Computed values

| Formula | Case | Theory | Remark | C_Q(¹⁷O) [MHz] |
|---|---|---|---|---|
| a-InGaZnO4 | O atom (bonded to 3 Ga; 2.94 Å from the defect) at an O vacancy (charge +2; the missing O was bonded to 2 Ga and 1 Zn; nearest metals Ga at 2.3 Å, Zn at 2.6 Å, Ga at 3.0 Å, Ga at 3.4 Å and Zn at 3.4 Å) | LAK on r2SCAN geometries | such values missed their lab check; a learned potential made the glass | 4.88 |